At the PBE0-D3(BJ)//ωB97X-D3(BJ) level, gaseous ScCp2⁻ (triplet, anion of: bis(cyclopentadienyl)scandium) (remark: the singlet is spin-contaminated, so the true gap is probably about twice this; a ground state's spin is unsure; more diffuse functions might bind the anion more; the ion is at best metastable) shows a singlet–triplet electronic energy gap (E_S − E_T) of 0.06 eV. At the r2SCAN-D4//ωB97X-D3(BJ) level, gaseous MoCl3(NEtMe) (name: trichloro(ethylmethylamido)molybdenum) (remark: the singlet is spin-contaminated, so the true gap is probably about twice this) shows a singlet–triplet electronic energy gap (E_S − E_T) of 0.33 eV. At the PBE0-D3(BJ)//ωB97X-D3(BJ) level, gaseous FeCpH(CO) (name: carbonyl(cyclopentadienyl)hydridoiron) (remark: the singlet is spin-contaminated, so the true gap may differ much) shows a singlet–triplet electronic energy gap (E_S − E_T) of 0.41 eV. At the B2GP-PLYP-D3(BJ)//ωB97X-D3(BJ) level, gaseous MoEtCl3 (name: trichloro(ethyl)molybdenum) (remark: the singlet is spin-contaminated, so the true gap is probably about twice this) shows a singlet–triplet electronic energy gap (E_S − E_T) of 0.38 eV.